* hexagonal gallium nitride, zinc interstitial defect, 1e20 neutral defects per cm³ at 300 K, in the relaxation time approximation: r2SCAN + T-matrix and Boltzmann transport (remark: this method missed its lab check) cut-off frequency below which phonon modes account for 50% of the lattice heat conduction 1.8 THz, mean free path below which phonons carry 50% of the heat 1100 nm
* 4H-silicon carbide, chromium interstitial defect, 4H structure, +1 charge state, spin moment 1 μB, carrier scattering excluded, n_def = 1×10²⁰ cm⁻³, T = 300 K, relaxation-time approx.: HSE06 (partly with r2SCAN force constants) + T-matrix and Boltzmann transport (remark: the same calculation in r2SCAN missed its lab check on dopants that give free carriers; the defect's scattering is probably a little low; leaves out scattering by the defect's spin or reorientation) cut-off frequency below which phonon modes account for 50% of the lattice heat conduction 3.3 THz, mean free path below which phonons carry 50% of the heat 1100 nm
* ZnInGaO4 (indium gallium zinc oxide) in R3m, No. 160, silicon-for-oxygen substitution, ordered model, (1 Zn + 3 In)-coordinated O site, charge +4, Si relaxed off the site, like an interstitial beside a vacancy, no free-carrier scattering, 1e20 defects/cm³, 300 K, relaxation-time approximation: PBEsol (partly with r2SCAN force constants) + T-matrix and Boltzmann transport (remark: the same calculation in r2SCAN missed its lab check on dopants that give free carriers; the defect's scattering is probably a little low; the real, disordered material conducts heat much less well; rough, as an atom is too loosely held to be harmonic) cut-off frequency below which phonon modes account for 50% of the lattice heat conduction 1.2 THz, mean free path below which phonons carry 50% of the heat 180 nm
* wurtzite AlN in P63mc, interstitial Ti, charge +2, 2 unpaired electrons, no free-carrier scattering, 1e20 defects/cm³, 300 K, relaxation-time approximation: HSE06 (partly with r2SCAN force constants) + T-matrix and Boltzmann transport (remark: the same calculation in r2SCAN missed its lab check on dopants that give free carriers; the defect's scattering is probably a little low; leaves out scattering by the defect's spin or reorientation) cut-off frequency below which phonon modes account for 50% of the lattice heat conduction 3.1 THz, mean free path below which phonons carry 50% of the heat 670 nm
* β-gallium oxide, gold-for-gallium substitution, octahedral Ga site, neutral charge state, defect concentration 1 × 10²⁰ cm⁻³, T = 300 K, RTA: HSE06 (partly with r2SCAN force constants) + T-matrix and Boltzmann transport (remark: the same calculation in r2SCAN missed its lab check) cut-off frequency below which phonon modes account for 50% of the lattice heat conduction 2.1 THz, mean free path below which phonons carry 50% of the heat 69 nm
* corundum (alumina), nitrogen interstitial defect, defects of charge +3 at 1×10²⁰ cm⁻³, 300 K, single-mode relaxation time approximation, no scattering by free electrons or holes: HSE06 (partly with r2SCAN force constants) + T-matrix and Boltzmann transport (remark: the same calculation in r2SCAN missed its lab check on dopants that give free carriers; the defect's scattering is probably a little low) cut-off frequency below which phonon modes account for 50% of the lattice heat conduction 3.8 THz, mean free path below which phonons carry 50% of the heat 68 nm
* wurtzite indium nitride, carbon-for-indium substitution, RTA at 300 K, 1×10²⁰ cm⁻³ defects in the +1 charge state, C displaced from the lattice site on relaxation, without phonon–carrier scattering: PBEsol (partly with r2SCAN force constants) + T-matrix and Boltzmann transport (remark: the same calculation in r2SCAN missed its lab check on dopants that give free carriers; the defect's scattering is probably a little low; from a small supercell, whose images affect the defect strongly; the host's gap nearly or wholly closes in this functional) cut-off frequency below which phonon modes account for 50% of the lattice heat conduction 1.6 THz, mean free path below which phonons carry 50% of the heat 48 nm